{"formula": "HfO2-SiO2-Al2O3-Nb2O5 glass (molar ratio 76.2:13.3:6.1:4.4)", "xc": "DFT (r2SCAN)", "remark": "a learned potential made the glass", "static dielectric constant": 15.4}
{"formula": "Ga2O3-GeO2 glass (34.7 mol% GeO2, balance Ga2O3)", "xc": "DFT (r2SCAN)", "remark": "a learned potential made the glass", "static dielectric constant": 11.1}
{"formula": "Al0.4Hf0.38Si0.22O1.24N0.37 glass", "xc": "DFT (r2SCAN)", "remark": "a learned potential made the glass", "static dielectric constant": 13.1}
{"formula": "S58As23Sb19 glass", "xc": "DFT (r2SCAN)", "remark": "a learned potential made the glass", "static dielectric constant": 14.2}
{"formula": "Sc2O3-doped HfO2 glass (4.7 mol% Sc2O3)", "xc": "DFT (r2SCAN)", "remark": "a learned potential made the glass", "static dielectric constant": 19.7}
{"formula": "amorphous Ge84Ba16 oxide", "xc": "DFT (r2SCAN)", "remark": "a learned potential made the glass", "static dielectric constant": 8.81}
{"formula": "Ta2O5-HfO2-Y2O3 glass (molar ratio 51.7:33.3:15)", "xc": "DFT (r2SCAN)", "remark": "a learned potential made the glass", "static dielectric constant": 19.8}
{"formula": "Zn0.41Ga0.3In0.29O1.295 glass", "xc": "DFT (r2SCAN)", "remark": "a learned potential made the glass", "static dielectric constant": 13.7}
{"formula": "amorphous Zn46In20Ga17Si17 oxide", "xc": "DFT (r2SCAN)", "remark": "a learned potential made the glass", "static dielectric constant": 11.1}
{"formula": "amorphous Ta64Si19Ti17 oxide", "xc": "DFT (r2SCAN)", "remark": "a learned potential made the glass", "static dielectric constant": 14.4}
{"formula": "Te51Si49 glass", "xc": "DFT (r2SCAN)", "remark": "a learned potential made the glass", "static dielectric constant": 11.8}
{"formula": "Al2O3-TiO2-HfO2 glass (25.8 mol% TiO2 and 12.9 mol% HfO2, balance Al2O3)", "xc": "DFT (r2SCAN)", "remark": "a learned potential made the glass", "static dielectric constant": 11.9}